Crystal	Space group	System	Functional	Total energy with respect to the R3m configuration with 43% unlike-atom pairs [meV atom⁻¹]
In2Ga2AlAs5	R3m	R3m order with 29% unlike pairs	DFT (r2SCAN)	-1.811